ZnCdTe2 (space group R3m, no. 160), neutral missing zinc atom (v_{Zn}), supercell size: 28 atoms, reference: pure elements by PET-MAD-S 1.6 (machine-learned potential) -> E_form 2.35 eV